First-principles data

Task: estimate the DFT (PBE) result for Cr6IrPd (P-6m2, No. 187).
Answer: calculated band gap 0.00 eV